Computed values

[PET-OMAD-S (machine-learned potential)] CuPt2Y (I4/mmm, no. 139) (remark: without LO-TO splitting): highest zone-center phonon frequency = 205 cm⁻¹
[PET-OMAD-S (machine-learned potential)] W2YNaO8 (I-4, no. 82) (remark: without LO-TO splitting): highest zone-center phonon frequency = 898 cm⁻¹
[HSE06] Sn3WHf2 (R-3m, no. 166): volume = 21 Å³ per atom
[PBEsol] Zn3BeTe4 (P-43m, no. 215): formation energy = -0.4 eV per atom
[MACE-MPA-0 (machine-learned potential)] RbTl2NbSe4 (I-42m), at 2 GPa: volume = 30 Å³ per atom
[PBEsol] InGaP2O8 (C2) (remark: doubtful): hole mass (harmonic mean over directions) = 3.767 m_e
[r²SCAN] InSbO4 (indium antimonate) (F-43m, no. 216): formation energy = -1.2 eV per atom
[PET-OMAD-S (machine-learned potential)] Na2Ag2SeTe (P-6m2): elastic constant C44 = 9.68 GPa, Poisson's ratio (Hill average) = 0.324, longitudinal speed of sound in a polycrystal = 3.078 km/s, transverse speed of sound in a polycrystal = 1.572 km/s, elastic Debye temperature = 183.1 K
[SG4] GaIn3P2Sb2 (R3m, no. 160): volume = 28 Å³ per atom
[HSE06+D3(BJ)] Sn3HfSSe7 (P3m1, no. 156): formation energy = -0.7 eV per atom
[PBEsol] K2TeO4 (potassium tellurate(VI)) (I4/mmm, no. 139): hole mass (harmonic mean over directions) = 2.148 m_e, shear modulus (Hill average) = 41.35 GPa, Young's modulus (Hill average) = 103.6 GPa, elastic constant C11 = 204.6 GPa, elastic constant C12 = 20.92 GPa, elastic constant C13 = 26.10 GPa
[WC] Pt2Nb (Immm, no. 71): calculated band gap = 0.0 eV
[MACE-MPA-0 (machine-learned potential)] NiCuBa2Ge6 (Amm2, no. 38), at 8 GPa: lowest optical phonon at the zone centre (negative if imaginary) = 75.00 cm⁻¹
[MS1] Al2GaInP4 (Cm, no. 8), -1.5% biaxial strain in the (001) plane: energy relative to the unstrained cell = 5.003 meV/atom, mean in-plane stress, positive in tension = -2.413 GPa
[OFR2] CrC2 (P6/mmm, no. 191) (remark: not the ground state): density of states within about 0.2 eV of the Fermi level = 0.375 states/eV per atom, mean Fermi velocity = 4.046 10⁵ m/s, spin polarisation near the Fermi level = -1.31 %, largest spin moment on one atom = 2.220 μB
[PET-OMat-S (machine-learned potential)] Al2AgRu2Ti (Cmmm, no. 65): volume = 15 Å³ per atom
[LDA] Mo2ReNbSe8 (Pmm2, no. 25), +1.5% biaxial strain in the (010) plane: density of states within about 0.4 eV of the Fermi level = 0.436 states/eV per atom
[SOGGA] GaMn2Cr (Fm-3m, no. 225) (remark: doubtful): bulk modulus = 228 GPa
[PBEsol] Al4PAs2Sb (I-42m): calculated band gap = 1.1 eV
[r²SCAN] Bi3Eu2 (Immm, no. 71): formation energy = -0.8 eV per atom
[r²SCAN] V2MoFe (F-43m) (remark: doubtful): net magnetic moment = 0.3 μB per atom
[r²SCAN] ordered AlP0.625Sb0.375 (Pm, no. 6), on the lattice of Ga8P5Sb3: mean distance to the nearest neighbour = 2.416 Å, mean distance from the Al site to its 4 nearest neighbours = 2.476 Å
[rVV10] V2MoS6 (R-3, no. 148), +2.4% uniaxial strain along [11-20]: lowest optical phonon at the zone centre (negative if imaginary) = -70.53 cm⁻¹
[HSE06] SrCa3O8 (P2): volume = 13 Å³ per atom
[r²SCAN+D4+SOC] Ag2O3 (silver sesquioxide) (Fdd2, no. 43), +1.5% uniaxial strain along [001]: calculated band gap = 0.7 eV
[optB86b-vdW] Au4S4I3Br (P1, no. 1): hole mass (harmonic mean over directions) = 1.039 m_e
[r²SCAN+SOC] SnAlNb6 (Pm-3, no. 200): volume = 18 Å³ per atom
[MACE-MPA-0 (machine-learned potential)] RuWMo4 (P4/mmm, no. 123): shear modulus (Hill average) = 82.94 GPa, Young's modulus (Hill average) = 227.1 GPa, elastic constant C11 = 387.2 GPa, elastic constant C12 = 249.8 GPa, elastic constant C13 = 236.6 GPa, elastic constant C33 = 383.3 GPa
[evGW@r²SCAN] In2GaAl2N5 (I-4m2): calculated smallest direct gap = 2.209 eV
[r²SCAN+D3(BJ)] ordered In0.25Ga0.75P (P3m1, no. 156) (remark: doubtful): mean electronic relative permittivity = 9.242, long-wavelength refractive index (mean over directions) = 3.040
[SCAN+rVV10] Pt2TaMg (P4/mmm, no. 123): formation energy = -0.9 eV per atom
[HISS] RuNb2 (P-3m1, no. 164): bulk modulus = 250 GPa